DFT results

monoclinic NiCu4Al5 (C2/m) | r²SCAN | phonon-limited resistivity at 300 K 5.5 μΩ cm
CuHgCdZnAlTe5 (P1) | HSE06 | computed least direct gap 1.53 eV